Relaxed structures from a DFT study of Al(dmap)Cl adsorbed on Al/Cu-terminated θ-CuAl2(101)

They can include metastable forms and reference structures, such as a clean host or a free molecule. Learned potentials proposed many of the starting structures, and made any amorphous part.

A slab (Al49C5ClCu24H12NO), relaxed in rev-vdW-DF2 with the first 30 atoms held:
93
Lattice="12.0884 0 0 -3.0221 11.6434 0 0 0 25" pbc="T T F"
Al 3.979 2.763 6
Al 10.023 2.763 6
Al 0.957 6.644 6
Al 7.001 6.644 6
Al -2.065 10.525 6
Al 3.979 10.525 6
Cu 0 1.254 6.348
Cu 6.044 1.254 6.348
Cu 3.022 5.135 6.348
Cu 9.066 5.135 6.348
Cu 0 9.016 6.348
Cu 6.044 9.016 6.348
Al 0.957 3.626 6.696
Al 7.001 3.626 6.696
Al 3.979 7.507 6.696
Al 10.023 7.507 6.696
Al 0.957 11.388 6.696
Al 7.001 11.388 6.696
Al 2.065 1.235 7.896
Al 8.11 1.235 7.896
Al -0.957 5.116 7.896
Al 5.088 5.116 7.896
Al 2.065 8.997 7.896
Al 8.11 8.997 7.896
Cu 3.022 3.607 8.244
Cu 9.066 3.607 8.244
Cu 0 7.488 8.244
Cu 6.044 7.488 8.244
Cu 3.022 11.369 8.244
Cu 9.066 11.369 8.244
Al 5.074 2.081 8.59
Al 11.12 2.09 8.59
Al 2.059 5.964 8.581
Al 8.099 5.967 8.583
Al 5.075 9.835 8.606
Al -0.97 9.85 8.585
Al 6.999 11.356 9.728
Al 0.978 3.555 9.768
Al 7.011 3.567 9.759
Al 3.989 7.446 9.759
Al 10.042 7.445 9.763
Al 0.975 11.329 9.757
Cu 3.013 2.035 10.145
Cu 9.043 2.043 10.13
Cu 0.006 5.907 10.135
Cu 6.027 5.924 10.143
Cu 3.018 9.805 10.151
Cu 9.04 9.818 10.15
Al 0.967 0.497 10.502
Al 7.001 0.499 10.498
Al 10.054 4.336 10.491
Al 3.989 4.36 10.502
Al 0.985 8.245 10.505
Al 7.018 8.267 10.539
Al 8.079 5.853 11.575
Al -0.975 9.769 11.592
Al 5.038 1.992 11.664
Al 11.064 1.972 11.662
Al 2.016 5.871 11.65
Al 5.081 9.788 11.653
Cu 3.047 0.418 12.037
Cu 9.062 0.443 12.013
Cu 0.027 4.277 12.041
Cu 6.071 4.306 12.038
Cu 3.062 8.196 12.039
Cu 9.141 8.164 12.007
Al 7.702 2.508 12.343
Al -1.361 6.321 12.322
Al 4.647 6.356 12.322
Al 7.828 10.473 12.331
Al 1.661 2.488 12.355
Al 1.678 10.283 12.351
O 8.423 10.462 14.13
Al 9.418 8.891 14.213
H 6.42 8.597 14.311
H 6.947 6.925 14.603
H 10.794 1.302 15.046
H 6.56 10.814 14.961
C 6.778 7.9 15.081
C 7.615 10.81 15.291
Cl -0.921 9.164 15.46
N 8.051 8.383 15.678
C 11.018 0.541 15.806
H 6.008 7.797 15.864
H 0.005 0.577 16.037
H 8.715 6.431 16.136
C 7.854 9.71 16.337
H 10.446 0.782 16.715
C 8.533 7.38 16.659
H 8.776 9.927 16.898
H 7.009 9.657 17.046
H 9.471 7.728 17.106
H 7.775 7.22 17.443

A slab (Al49C5ClCu24H12NO), relaxed in rev-vdW-DF2 with the first 30 atoms held:
93
Lattice="12.0884 0 0 -3.0221 11.6434 0 0 0 25" pbc="T T F"
Al 3.979 2.763 6
Al 10.023 2.763 6
Al 0.957 6.644 6
Al 7.001 6.644 6
Al -2.065 10.525 6
Al 3.979 10.525 6
Cu 0 1.254 6.348
Cu 6.044 1.254 6.348
Cu 3.022 5.135 6.348
Cu 9.066 5.135 6.348
Cu 0 9.016 6.348
Cu 6.044 9.016 6.348
Al 0.957 3.626 6.696
Al 7.001 3.626 6.696
Al 3.979 7.507 6.696
Al 10.023 7.507 6.696
Al 0.957 11.388 6.696
Al 7.001 11.388 6.696
Al 2.065 1.235 7.896
Al 8.11 1.235 7.896
Al -0.957 5.116 7.896
Al 5.088 5.116 7.896
Al 2.065 8.997 7.896
Al 8.11 8.997 7.896
Cu 3.022 3.607 8.244
Cu 9.066 3.607 8.244
Cu 0 7.488 8.244
Cu 6.044 7.488 8.244
Cu 3.022 11.369 8.244
Cu 9.066 11.369 8.244
Al 5.077 2.095 8.578
Al 11.107 2.084 8.586
Al 2.038 5.957 8.573
Al 8.096 5.965 8.589
Al -0.971 9.839 8.583
Al 5.063 9.841 8.593
Al 3.997 7.425 9.723
Al 0.952 11.362 9.725
Al 0.963 3.577 9.752
Al 7.023 3.564 9.758
Al 10.04 7.435 9.767
Al 7.004 11.331 9.755
Cu 9.055 2.037 10.146
Cu 2.992 2.059 10.126
Cu 6.037 5.911 10.142
Cu 9.036 9.802 10.138
Cu -0.016 5.906 10.154
Cu 3.001 9.813 10.174
Al 0.943 0.514 10.483
Al 7.017 0.496 10.498
Al 3.985 4.365 10.512
Al 10.038 4.358 10.509
Al 0.982 8.203 10.509
Al 7.019 8.233 10.501
Al -0.983 9.772 11.519
Al 5.043 1.995 11.602
Al 5.052 9.739 11.627
Al 11.065 1.986 11.671
Al 2.017 5.839 11.66
Al 8.068 5.869 11.651
Cu 9.077 0.411 12.037
Cu 3.023 0.46 11.984
Cu 6.073 4.292 12.028
Cu 3.066 8.125 11.964
Cu 9.107 8.189 12.03
Cu 0.019 4.286 12.056
Al 7.699 2.493 12.348
Al 4.692 6.364 12.338
Al 1.668 10.248 12.277
Al 7.688 10.254 12.331
Al 1.635 2.48 12.352
Al -1.374 6.364 12.352
O 1.799 10.624 14.122
Al 3.743 0.516 14.2
H -0.777 9.495 14.433
H -2.051 10.707 14.685
H 1.302 8.776 14.921
H 3.756 8.926 14.965
C -1.237 10.158 15.177
C 1.773 9.718 15.259
Cl 4.738 2.02 15.402
C 3.18 9.439 15.749
N -0.241 11.122 15.712
H -1.649 9.545 15.998
H 3.688 10.381 16.004
H 1.305 0.901 16.216
C 0.911 10.398 16.331
H 3.157 8.789 16.638
C 2.113 0.347 16.713
H 1.514 11.151 16.861
H 2.838 1.06 17.12
H 0.542 9.657 17.062
H -1.336 11.376 17.522

A slab (Al49C5ClCu24H12NO), relaxed in rev-vdW-DF2 with the first 30 atoms held:
93
Lattice="12.0884 0 0 -3.0221 11.6434 0 0 0 25" pbc="T T F"
Al 3.979 2.763 6
Al 10.023 2.763 6
Al 0.957 6.644 6
Al 7.001 6.644 6
Al -2.065 10.525 6
Al 3.979 10.525 6
Cu 0 1.254 6.348
Cu 6.044 1.254 6.348
Cu 3.022 5.135 6.348
Cu 9.066 5.135 6.348
Cu 0 9.016 6.348
Cu 6.044 9.016 6.348
Al 0.957 3.626 6.696
Al 7.001 3.626 6.696
Al 3.979 7.507 6.696
Al 10.023 7.507 6.696
Al 0.957 11.388 6.696
Al 7.001 11.388 6.696
Al 2.065 1.235 7.896
Al 8.11 1.235 7.896
Al -0.957 5.116 7.896
Al 5.088 5.116 7.896
Al 2.065 8.997 7.896
Al 8.11 8.997 7.896
Cu 3.022 3.607 8.244
Cu 9.066 3.607 8.244
Cu 0 7.488 8.244
Cu 6.044 7.488 8.244
Cu 3.022 11.369 8.244
Cu 9.066 11.369 8.244
Al 5.064 2.078 8.593
Al 11.116 2.076 8.589
Al 2.051 5.977 8.566
Al 8.094 5.966 8.589
Al -0.981 9.841 8.575
Al 5.073 9.848 8.586
Al 0.955 3.601 9.723
Al 3.996 7.448 9.748
Al 0.979 11.305 9.727
Al 7.003 3.564 9.755
Al 10.032 7.465 9.751
Al 7.017 11.316 9.763
Cu 9.038 2.039 10.143
Cu -0.035 5.941 10.124
Cu 6.043 5.917 10.138
Cu 3.018 9.795 10.142
Cu 3 2.047 10.175
Cu 9.051 9.789 10.156
Al 0.97 0.445 10.51
Al 7.01 0.48 10.51
Al 4.015 4.368 10.5
Al 10.012 4.393 10.476
Al 7.021 8.239 10.509
Al 0.961 8.256 10.502
Al 2.046 5.886 11.542
Al 5.057 1.987 11.643
Al 11.082 2.002 11.562
Al 5.046 9.747 11.65
Al 8.047 5.864 11.683
Al -1.002 9.727 11.66
Cu 3.084 0.369 11.966
Cu 9.095 0.419 12.029
Cu 6.06 4.296 12.046
Cu 0.023 4.352 11.966
Cu 3.048 8.172 12.029
Cu 9.091 8.168 12.057
Al 1.636 2.451 12.292
Al 7.713 2.514 12.344
Al -1.374 6.364 12.347
Al 4.73 6.42 12.308
Al 1.669 10.233 12.345
Al 7.693 10.248 12.353
O 1.463 2.619 14.162
Al 0.086 3.895 14.24
H 2.893 5.03 14.417
H 1.891 6.463 14.734
H 3.374 2.902 14.913
H 2.933 0.474 14.964
C 2.331 5.567 15.192
C 2.394 2.538 15.271
Cl 10.544 3.113 15.432
N 1.252 4.707 15.743
C 2.524 1.11 15.763
H 3.023 5.868 15.997
H 1.539 0.717 16.057
H 0.037 6.352 16.27
C 1.833 3.471 16.353
H 3.205 1.061 16.627
C 0.491 5.478 16.757
H 1.015 2.961 16.884
H 2.617 3.744 17.08
H -0.302 4.849 17.174
H 1.168 5.821 17.557

A slab (Al49C5ClCu24H12NO), relaxed in rev-vdW-DF2 with the first 30 atoms held:
93
Lattice="12.0884 0 0 -3.0221 11.6434 0 0 0 25" pbc="T T F"
Al 3.979 2.763 6
Al 10.023 2.763 6
Al 0.957 6.644 6
Al 7.001 6.644 6
Al -2.065 10.525 6
Al 3.979 10.525 6
Cu 0 1.254 6.348
Cu 6.044 1.254 6.348
Cu 3.022 5.135 6.348
Cu 9.066 5.135 6.348
Cu 0 9.016 6.348
Cu 6.044 9.016 6.348
Al 0.957 3.626 6.696
Al 7.001 3.626 6.696
Al 3.979 7.507 6.696
Al 10.023 7.507 6.696
Al 0.957 11.388 6.696
Al 7.001 11.388 6.696
Al 2.065 1.235 7.896
Al 8.11 1.235 7.896
Al -0.957 5.116 7.896
Al 5.088 5.116 7.896
Al 2.065 8.997 7.896
Al 8.11 8.997 7.896
Cu 3.022 3.607 8.244
Cu 9.066 3.607 8.244
Cu 0 7.488 8.244
Cu 6.044 7.488 8.244
Cu 3.022 11.369 8.244
Cu 9.066 11.369 8.244
Al 5.06 2.076 8.573
Al 11.118 2.084 8.59
Al 2.051 5.958 8.584
Al 8.087 5.961 8.592
Al -0.981 9.846 8.586
Al 5.077 9.857 8.579
Al 7.019 3.543 9.723
Al 3.974 7.482 9.726
Al 0.974 3.555 9.767
Al 10.027 7.449 9.756
Al 0.963 11.339 9.751
Al 7.023 11.326 9.758
Cu 9.059 2.03 10.142
Cu -0.028 5.921 10.138
Cu 2.991 9.82 10.127
Cu 9.055 9.799 10.146
Cu 3.007 2.026 10.154
Cu 6.026 5.931 10.17
Al 0.972 0.478 10.509
Al 7.006 0.484 10.512
Al 4.003 4.324 10.511
Al 10.044 4.352 10.501
Al 0.943 8.275 10.484
Al 7.017 8.258 10.497
Al 2.042 5.893 11.523
Al 8.077 5.857 11.624
Al 5.043 9.758 11.601
Al 5.04 1.96 11.66
Al 11.09 1.989 11.651
Al -1.024 9.748 11.67
Cu 9.096 0.411 12.028
Cu 6.088 4.245 11.964
Cu 0.043 4.309 12.031
Cu 3.021 8.222 11.988
Cu 9.077 8.173 12.037
Cu 3.041 0.406 12.055
Al 7.714 2.484 12.338
Al -1.374 6.376 12.332
Al 4.709 6.382 12.271
Al 7.699 10.255 12.348
Al 1.65 2.484 12.351
Al 1.634 10.242 12.352
O 4.872 6.778 14.108
Al 3.754 8.282 14.2
H 2.367 5.556 14.442
H 1.042 6.711 14.703
H 4.48 4.915 14.93
H 6.923 5.187 14.943
C 1.883 6.198 15.189
C 4.906 5.882 15.254
Cl 4.71 9.81 15.402
C 6.332 5.681 15.728
N 2.84 7.205 15.718
H 1.503 5.569 16.013
H 6.795 6.65 15.963
H 1.306 8.564 16.23
C 4.024 6.53 16.331
H 6.354 5.043 16.625
C 2.142 8.046 16.721
H 4.599 7.308 16.855
H 3.69 5.776 17.066
H 2.838 8.79 17.122
H 1.747 7.416 17.535

A slab (Al49C5ClCu24H12NO), relaxed in rev-vdW-DF2 with the first 30 atoms held:
93
Lattice="12.0884 0 0 -3.0221 11.6434 0 0 0 25" pbc="T T F"
Al 3.979 2.763 6
Al 10.023 2.763 6
Al 0.957 6.644 6
Al 7.001 6.644 6
Al -2.065 10.525 6
Al 3.979 10.525 6
Cu 0 1.254 6.348
Cu 6.044 1.254 6.348
Cu 3.022 5.135 6.348
Cu 9.066 5.135 6.348
Cu 0 9.016 6.348
Cu 6.044 9.016 6.348
Al 0.957 3.626 6.696
Al 7.001 3.626 6.696
Al 3.979 7.507 6.696
Al 10.023 7.507 6.696
Al 0.957 11.388 6.696
Al 7.001 11.388 6.696
Al 2.065 1.235 7.896
Al 8.11 1.235 7.896
Al -0.957 5.116 7.896
Al 5.088 5.116 7.896
Al 2.065 8.997 7.896
Al 8.11 8.997 7.896
Cu 3.022 3.607 8.244
Cu 9.066 3.607 8.244
Cu 0 7.488 8.244
Cu 6.044 7.488 8.244
Cu 3.022 11.369 8.244
Cu 9.066 11.369 8.244
Al 5.072 2.084 8.589
Al 11.117 2.096 8.567
Al 2.051 5.967 8.586
Al 8.085 5.96 8.575
Al -0.98 9.84 8.593
Al 5.071 9.838 8.589
Al 0.974 3.567 9.748
Al 10.046 7.424 9.727
Al 6.999 11.363 9.723
Al 7.01 3.584 9.751
Al 3.995 7.435 9.763
Al 0.959 11.326 9.755
Cu 3.02 2.036 10.138
Cu 9.032 2.06 10.124
Cu -0.004 5.914 10.143
Cu 2.994 9.801 10.143
Cu 6.029 5.908 10.156
Cu 9.044 9.809 10.175
Al 0.992 0.486 10.499
Al 6.989 0.512 10.475
Al 3.999 4.358 10.509
Al 10.027 4.375 10.502
Al 0.965 8.242 10.51
Al 7.014 8.207 10.511
Al 11.112 2.004 11.543
Al 2.024 5.866 11.649
Al -0.988 9.749 11.643
Al 5.038 9.765 11.561
Al 5.025 1.983 11.683
Al 8.064 5.846 11.66
Cu 3.038 0.415 12.046
Cu 9.089 0.47 11.966
Cu 0.026 4.291 12.03
Cu 9.127 8.132 11.967
Cu 3.051 8.182 12.029
Cu 6.069 4.287 12.057
Al 1.706 2.538 12.309
Al 7.692 2.482 12.347
Al -1.354 6.352 12.345
Al 7.68 10.215 12.293
Al 1.669 10.276 12.344
Al 4.671 6.367 12.353
Al 9.145 0.012 14.239
O 7.502 10.382 14.163
H -0.136 1.149 14.425
H 10.945 2.58 14.736
H -2.678 10.661 14.922
H 8.966 8.234 14.971
C 11.386 1.686 15.197
C 8.428 10.299 15.276
Cl 4.492 10.869 15.427
N 10.307 0.824 15.745
C 8.554 8.87 15.768
H -0.015 1.991 16.004
H 7.568 8.479 16.058
H 9.089 2.468 16.269
C 7.865 11.232 16.356
H 9.232 8.82 16.634
C 9.543 1.594 16.757
H 7.046 10.722 16.886
H 8.648 11.505 17.085
H 8.748 0.965 17.172
H 10.217 1.937 17.559
